According to DFT (r2SCAN), the 121Sb Mössbauer spectrum of Ca3Al3SbSi2O14 in P321 has an isomer shift against InSb (Sb) of 8.66 mm/s, a quadrupole coupling (Sb) of 1.68 mm/s, a field gradient Vzz (Sb) of -3.83 ×10²¹ V/m² and a field gradient's asymmetry (Sb) of 0.00.

At the r²SCAN+rVV10 level, the Mössbauer signal from 121Sb nuclei in Ba8Bi5Sb in I-4 shows an isomer shift against InSb (Sb) of 0.86 mm/s, a quadrupole coupling (Sb) of -1.38 mm/s, a field gradient Vzz (Sb) of 3.15 ×10²¹ V/m² and a field gradient's asymmetry (Sb) of 0.00.

At the DFT (r2SCAN) level, the Mössbauer signal from 121Sb nuclei in Rb2SbO(OH)5 in P-1 shows an isomer shift against InSb (Sb) of 7.90 mm/s, a quadrupole coupling (Sb) of 6.14 mm/s, a field gradient Vzz (Sb) of -14.0 ×10²¹ V/m² and a field gradient's asymmetry (Sb) of 0.22.

At the DFT (r2SCAN) level, the Mössbauer signal from 121Sb nuclei in Li2BaSbH in Cmcm shows an isomer shift against InSb (Sb) of 1.78 mm/s, a quadrupole coupling (Sb) of -3.22 mm/s, a field gradient Vzz (Sb) of 7.34 ×10²¹ V/m² and a field gradient's asymmetry (Sb) of 0.04.

According to DFT (r2SCAN), the Mössbauer signal from 121Sb nuclei in Pd7Bi2SbAs2 in I4/mmm has an isomer shift against InSb (Sb) of 0.47 mm/s, a quadrupole coupling (Sb) of -4.94 mm/s, a field gradient Vzz (Sb) of 11.3 ×10²¹ V/m² and a field gradient's asymmetry (Sb) of 0.01.

According to DFT (r2SCAN), the 121Sb Mössbauer spectrum of Sr2Pt4Ga3Sb in P-4m2 has an isomer shift against InSb (Sb) of 1.47 mm/s, a quadrupole coupling (Sb) of 4.90 mm/s, a field gradient Vzz (Sb) of -11.2 ×10²¹ V/m² and a field gradient's asymmetry (Sb) of 0.00.

At the DFT (r2SCAN) level, the Mössbauer signal from 121Sb nuclei in Ti2NiOsSb2 in I-42d shows an isomer shift against InSb (Sb) of 2.87 mm/s, a quadrupole coupling (Sb) of -1.19 mm/s, a field gradient Vzz (Sb) of 2.72 ×10²¹ V/m² and a field gradient's asymmetry (Sb) of 0.63.

According to DFT (r2SCAN), the 121Sb Mössbauer spectrum of NiSbO(PO4)2 in Pnma has an isomer shift against InSb (Sb) of 8.97 mm/s, a quadrupole coupling (Sb) of 5.69 mm/s, a field gradient Vzz (Sb) of -13.0 ×10²¹ V/m² and a field gradient's asymmetry (Sb) of 0.18.

At the DFT (r2SCAN) level, the Mössbauer signal from 121Sb nuclei in SrGa2Sb2O7 in R32 shows an isomer shift against InSb (Sb) of -2.01 mm/s, a quadrupole coupling (Sb) of 15.02 mm/s, a field gradient Vzz (Sb) of -34.3 ×10²¹ V/m² and a field gradient's asymmetry (Sb) of 0.00.

According to r²SCAN+rVV10, the Mössbauer signal from 121Sb nuclei in La3Sb2Te in P-3m1 has an isomer shift against InSb (Sb) of 1.14 mm/s, a quadrupole coupling (Sb) of -0.63 mm/s, a field gradient Vzz (Sb) of 1.43 ×10²¹ V/m² and a field gradient's asymmetry (Sb) of 0.00.

According to r²SCAN+rVV10, the 121Sb Mössbauer spectrum of Sn4BiSb2 in R-3m has an isomer shift against InSb (Sb) of -1.02 mm/s and a quadrupole coupling (Sb) of -0.10 mm/s.

According to r²SCAN+rVV10, the Mössbauer signal from 121Sb nuclei in La6BiSb2As3 in C2/m has an isomer shift against InSb (Sb) of 1.03 mm/s, a quadrupole coupling (Sb) of -0.09 mm/s, a field gradient Vzz (Sb) of 0.194 ×10²¹ V/m² and a field gradient's asymmetry (Sb) of 0.36.